Simulation summary

Ba2CaC6O6N6 in R-3, neutral Ba vacancy, Ba-rich / DFT (r2SCAN) / formation energy before relaxation 11.79 eV / variation of the total magnetic moment 2 μ_B